DFT results

intermetallic MnCo3 (Fm-3m), start: r²SCAN | G0W0 from r²SCAN | hot-electron lifetime at 2 eV (G0W0) 3.8 fs | G0W0 electron inelastic scattering length at 2 eV 1.3 nm | τh at 2 eV (G₀W₀) 5.5 fs | G0W0 hole inelastic mean free path at 2 eV 1.1 nm | G0W0 electron inelastic scattering length at 5 eV 1.1 nm | λ_maj/λ_min for electrons at 2 eV (G0W0) 25.5
yttrium monotelluride (Cmcm), start: r²SCAN | G0W0 from r²SCAN | hot-electron lifetime at 2 eV (G0W0) 4.3 fs | G0W0 electron inelastic scattering length at 2 eV 1.5 nm | τh at 2 eV (G₀W₀) 14.7 fs | G0W0 hole inelastic mean free path at 2 eV 6.3 nm | G0W0 electron inelastic scattering length at 5 eV 0.6 nm
intermetallic Mg3Hg (Pm-3m) | G0W0 from r²SCAN | hot-electron lifetime at 2 eV (G0W0) 8.3 fs | G0W0 electron inelastic scattering length at 2 eV 10.3 nm | G0W0 electron inelastic scattering length at 5 eV 2.4 nm | τh at 2 eV (G₀W₀) 6.8 fs | G0W0 hole inelastic mean free path at 2 eV 7.2 nm
In3Se4 (R-3m), start: r²SCAN | G0W0 from r²SCAN | hot-electron lifetime at 2 eV (G0W0) 4.6 fs | G0W0 electron inelastic scattering length at 2 eV 1.9 nm | τh at 2 eV (G₀W₀) 15.2 fs | G0W0 hole inelastic mean free path at 2 eV 5.8 nm | G0W0 electron inelastic scattering length at 5 eV 1.3 nm
lutetium hafnium carbide (LuHf3C4) (Cmmm), start: r²SCAN | G0W0 from r²SCAN | hot-electron lifetime at 2 eV (G0W0) 14.1 fs | G0W0 electron inelastic scattering length at 2 eV 13.7 nm | τh at 2 eV (G₀W₀) 5.2 fs | G0W0 hole inelastic mean free path at 2 eV 1.1 nm | G0W0 electron inelastic scattering length at 5 eV 2.9 nm
lead tin arsenide (Pb2SnAs2) (R-3m), start: r²SCAN | G0W0 from r²SCAN | hot-electron lifetime at 2 eV (G0W0) 12.5 fs | G0W0 electron inelastic scattering length at 2 eV 15.6 nm | τh at 2 eV (G₀W₀) 9.7 fs | G0W0 hole inelastic mean free path at 2 eV 6.7 nm | G0W0 electron inelastic scattering length at 5 eV 2.5 nm
Bi3Po2Te2 (R-3m), start: r²SCAN | G0W0 from r²SCAN | hot-electron lifetime at 2 eV (G0W0) 5.2 fs | G0W0 electron inelastic scattering length at 2 eV 3.7 nm | τh at 2 eV (G₀W₀) 13.4 fs | G0W0 hole inelastic mean free path at 2 eV 10.3 nm | G0W0 electron inelastic scattering length at 5 eV 2.8 nm
TaAu3 (I4/mmm) | G0W0 from r²SCAN | hot-electron lifetime at 2 eV (G0W0) 4.1 fs | G0W0 electron inelastic scattering length at 2 eV 2.2 nm | G0W0 electron inelastic scattering length at 5 eV 1.2 nm | τh at 2 eV (G₀W₀) 7.5 fs | G0W0 hole inelastic mean free path at 2 eV 5.4 nm
lithium silver antimonide (LiAg2Sb) (P63/mmc) | G0W0 from r²SCAN | hot-electron lifetime at 2 eV (G0W0) 8.4 fs | G0W0 electron inelastic scattering length at 2 eV 5.8 nm | G0W0 electron inelastic scattering length at 5 eV 1.9 nm | τh at 2 eV (G₀W₀) 8.5 fs | G0W0 hole inelastic mean free path at 2 eV 6.1 nm
AlB2-type lutetium diboride (P6/mmm) | G0W0 from r²SCAN | hot-electron lifetime at 2 eV (G0W0) 5.5 fs | G0W0 electron inelastic scattering length at 2 eV 5.5 nm | G0W0 electron inelastic scattering length at 5 eV 2.6 nm | τh at 2 eV (G₀W₀) 7.2 fs | G0W0 hole inelastic mean free path at 2 eV 3.3 nm
hafnium zirconium carbide (HfZrC2) (R-3m) | G0W0 from r²SCAN | hot-electron lifetime at 2 eV (G0W0) 18.8 fs | G0W0 electron inelastic scattering length at 2 eV 18.3 nm | G0W0 electron inelastic scattering length at 5 eV 3.0 nm | τh at 2 eV (G₀W₀) 14.0 fs | G0W0 hole inelastic mean free path at 2 eV 6.1 nm
η-AuSn4 (Ccce) | G0W0 from r²SCAN | hot-electron lifetime at 2 eV (G0W0) 13.1 fs | G0W0 electron inelastic scattering length at 2 eV 10.5 nm | G0W0 electron inelastic scattering length at 5 eV 1.7 nm | τh at 2 eV (G₀W₀) 9.5 fs | G0W0 hole inelastic mean free path at 2 eV 8.1 nm
magnesium copper antimonide (MgCu4Sb2) (P4/mmm) | G0W0 from r²SCAN | hot-electron lifetime at 2 eV (G0W0) 11.9 fs | G0W0 electron inelastic scattering length at 2 eV 10.4 nm | G0W0 electron inelastic scattering length at 5 eV 3.2 nm | τh at 2 eV (G₀W₀) 12.0 fs | G0W0 hole inelastic mean free path at 2 eV 7.1 nm
LiPtIn2 (Fm-3m) | G0W0 from r²SCAN | hot-electron lifetime at 2 eV (G0W0) 17.3 fs | G0W0 electron inelastic scattering length at 2 eV 15.6 nm | G0W0 electron inelastic scattering length at 5 eV 3.6 nm | τh at 2 eV (G₀W₀) 10.9 fs | G0W0 hole inelastic mean free path at 2 eV 9.0 nm
copper telluride (Cu5Te4) (Pmm2), start: r²SCAN | G0W0 from r²SCAN | hot-electron lifetime at 2 eV (G0W0) 17.1 fs | G0W0 electron inelastic scattering length at 2 eV 7.4 nm | τh at 2 eV (G₀W₀) 4.3 fs | G0W0 hole inelastic mean free path at 2 eV 0.6 nm | G0W0 electron inelastic scattering length at 5 eV 1.2 nm
intermetallic CuZn (P-6m2) | G0W0 from r²SCAN | hot-electron lifetime at 2 eV (G0W0) 14.5 fs | G0W0 electron inelastic scattering length at 2 eV 17.9 nm | G0W0 electron inelastic scattering length at 5 eV 5.3 nm | τh at 2 eV (G₀W₀) 17.6 fs | G0W0 hole inelastic mean free path at 2 eV 8.5 nm
intermetallic Rh2Pt (Immm) | G0W0 from r²SCAN | hot-electron lifetime at 2 eV (G0W0) 3.7 fs | G0W0 electron inelastic scattering length at 2 eV 4.8 nm | G0W0 electron inelastic scattering length at 5 eV 2.5 nm | τh at 2 eV (G₀W₀) 2.6 fs | G0W0 hole inelastic mean free path at 2 eV 1.3 nm
bismuth tantalum selenide (BiTaSe2) (P-6m2) | G0W0 from r²SCAN | hot-electron lifetime at 2 eV (G0W0) 8.5 fs | G0W0 electron inelastic scattering length at 2 eV 4.0 nm | G0W0 electron inelastic scattering length at 5 eV 1.3 nm | τh at 2 eV (G₀W₀) 15.4 fs | G0W0 hole inelastic mean free path at 2 eV 9.1 nm
Au3Sn (Pm-3m) | G0W0 from r²SCAN | hot-electron lifetime at 2 eV (G0W0) 14.1 fs | G0W0 electron inelastic scattering length at 2 eV 17.3 nm | G0W0 electron inelastic scattering length at 5 eV 3.6 nm | τh at 2 eV (G₀W₀) 14.2 fs | G0W0 hole inelastic mean free path at 2 eV 5.8 nm
zirconium selenide (Zr2Se3) (R-3), start: r²SCAN | G0W0 from r²SCAN | hot-electron lifetime at 2 eV (G0W0) 2.4 fs | G0W0 electron inelastic scattering length at 2 eV 0.6 nm | τh at 2 eV (G₀W₀) 12.5 fs | G0W0 hole inelastic mean free path at 2 eV 3.9 nm | G0W0 electron inelastic scattering length at 5 eV 0.6 nm
Y3SbTe2 (P-3m1), start: r²SCAN | G0W0 from r²SCAN | hot-electron lifetime at 2 eV (G0W0) 3.8 fs | G0W0 electron inelastic scattering length at 2 eV 1.3 nm | τh at 2 eV (G₀W₀) 16.8 fs | G0W0 hole inelastic mean free path at 2 eV 5.2 nm | G0W0 electron inelastic scattering length at 5 eV 0.6 nm
Sn2SbSe (R-3m) | G0W0 from r²SCAN | hot-electron lifetime at 2 eV (G0W0) 13.4 fs | G0W0 electron inelastic scattering length at 2 eV 13.6 nm | G0W0 electron inelastic scattering length at 5 eV 2.4 nm | τh at 2 eV (G₀W₀) 5.8 fs | G0W0 hole inelastic mean free path at 2 eV 4.5 nm
titanium palladium indium oxide (Ti3Pd2InO) (Fd-3m), start: r²SCAN | G0W0 from r²SCAN | hot-electron lifetime at 2 eV (G0W0) 2.6 fs | G0W0 electron inelastic scattering length at 2 eV 0.3 nm | τh at 2 eV (G₀W₀) 4.3 fs | G0W0 hole inelastic mean free path at 2 eV 0.9 nm | G0W0 electron inelastic scattering length at 5 eV 0.3 nm
intermetallic Sr3Ir (Cmcm) | G0W0 from r²SCAN | hot-electron lifetime at 2 eV (G0W0) 3.8 fs | G0W0 electron inelastic scattering length at 2 eV 1.0 nm | G0W0 electron inelastic scattering length at 5 eV 0.3 nm | τh at 2 eV (G₀W₀) 5.5 fs | G0W0 hole inelastic mean free path at 2 eV 0.5 nm
intermetallic Sc4Pd (I4/mmm), start: r²SCAN | G0W0 from r²SCAN | hot-electron lifetime at 2 eV (G0W0) 3.1 fs | G0W0 electron inelastic scattering length at 2 eV 0.5 nm | τh at 2 eV (G₀W₀) 2.0 fs | G0W0 hole inelastic mean free path at 2 eV 1.1 nm | G0W0 electron inelastic scattering length at 5 eV 0.3 nm
platinum silicide (PtSi2) (Cmce) | G0W0 from r²SCAN | hot-electron lifetime at 2 eV (G0W0) 14.6 fs | G0W0 electron inelastic scattering length at 2 eV 10.1 nm | G0W0 electron inelastic scattering length at 5 eV 2.6 nm | τh at 2 eV (G₀W₀) 13.9 fs | G0W0 hole inelastic mean free path at 2 eV 8.4 nm
IrAl4 (C2/m) | G0W0 from r²SCAN | hot-electron lifetime at 2 eV (G0W0) 16.9 fs | G0W0 electron inelastic scattering length at 2 eV 10.2 nm | G0W0 electron inelastic scattering length at 5 eV 2.9 nm | τh at 2 eV (G₀W₀) 8.9 fs | G0W0 hole inelastic mean free path at 2 eV 4.9 nm
NiGa (P6/mmm) | G0W0 from r²SCAN | hot-electron lifetime at 2 eV (G0W0) 8.9 fs | G0W0 electron inelastic scattering length at 2 eV 7.1 nm | G0W0 electron inelastic scattering length at 5 eV 2.2 nm | τh at 2 eV (G₀W₀) 5.0 fs | G0W0 hole inelastic mean free path at 2 eV 0.9 nm
TiMo2 (I4/mmm) | G0W0 from r²SCAN | hot-electron lifetime at 2 eV (G0W0) 10.9 fs | G0W0 electron inelastic scattering length at 2 eV 5.6 nm | G0W0 electron inelastic scattering length at 5 eV 1.0 nm | τh at 2 eV (G₀W₀) 5.1 fs | G0W0 hole inelastic mean free path at 2 eV 1.4 nm
In4As3Te (I-42m) | G0W0 from r²SCAN | hot-electron lifetime at 2 eV (G0W0) 3.5 fs | G0W0 electron inelastic scattering length at 2 eV 2.6 nm | G0W0 electron inelastic scattering length at 5 eV 1.4 nm | τh at 2 eV (G₀W₀) 16.0 fs | G0W0 hole inelastic mean free path at 2 eV 6.5 nm
BiGaSe2 (R-3m) | G0W0 from r²SCAN | hot-electron lifetime at 2 eV (G0W0) 11.7 fs | G0W0 electron inelastic scattering length at 2 eV 7.8 nm | G0W0 electron inelastic scattering length at 5 eV 2.8 nm | τh at 2 eV (G₀W₀) 10.8 fs | G0W0 hole inelastic mean free path at 2 eV 7.7 nm
intermetallic CuAuBe2 (Fm-3m) | G0W0 from r²SCAN | hot-electron lifetime at 2 eV (G0W0) 12.6 fs | G0W0 electron inelastic scattering length at 2 eV 16.4 nm | G0W0 electron inelastic scattering length at 5 eV 3.6 nm | τh at 2 eV (G₀W₀) 10.6 fs | G0W0 hole inelastic mean free path at 2 eV 7.3 nm